Computed values

AM05 gives substitutional lithium on the magnesium site (Li_Mg) in Mg2MnO3 (C2/m, No. 12) (site fraction 1/8) a net spin magnetic moment per cell of 0.990 μB and a largest atomic spin magnetic moment of 4.405 μB.